Simulation summary

crystal	space group	system	method	remark	result
amorphous In-Ga-Zn oxide (In:Ga:Zn = 2:1:3)	-	O atom (neighbours Zn at 1.93 Å (which has 4 O), Zn at 2.01 Å (4 O), In at 2.13 Å (6 O), Zn at 2.14 Å (4 O); H at 2.17 Å; 2.17 Å from the defect) with the most spin in its sphere at interstitial H (charge 0; as H on metal; nearest metals Zn at 1.6 Å, Zn at 1.7 Å, Zn at 1.9 Å, Zn at 3.2 Å and Zn at 3.2 Å)	r²SCAN	a learned potential made the glass; the structure isn't a minimum in HSE06; this form is never the stable one in HSE06	s-orbital spin population in the atom's PAW sphere 0.006 electrons; p spin population ρp inside the atom's PAW sphere 0.144 electrons
α-Al2O3	R-3c	N on O's site, charge 0, spin 1/2, about C2 symmetry, nucleus: O with 4 Al at 1.85 to 1.98 Å, 2.73 Å from the atom with the most spin, mean of 2 alike	PBEsol on HSE06 geometries	-	isotropic part of the ¹⁷O hyperfine tensor -1.18 MHz; ¹⁷O anisotropic hfi parameter (A∥ − a)/2 -3.12 MHz; ¹⁷O quadrupolar coupling constant CQ 2.26 MHz; local spin population from Voronoi analysis 0.017 electrons
Sc/Sb co-substituted anatase TiO₂ with 2 Sc and 2 Sb on the Ti sublattice per 8 f.u.	-	minimum-energy configuration among those examined, symmetry P2221, at zero applied stress, ideal anatase axes ordered a ≤ b	r²SCAN+rVV10	not checked against measurements	a-axis length 3.846 Å; unit-cell edge length b 3.846 Å; c-axis lattice constant 9.943 Å; volume per f.u. 36.76 Å³; max. cell-angle deviation from 90° 0.1 deg
A15 V₃Al	-	-	RPBE//rev-vdW-DF2	has imaginary modes	formation energy from the elements -0.1 eV/atom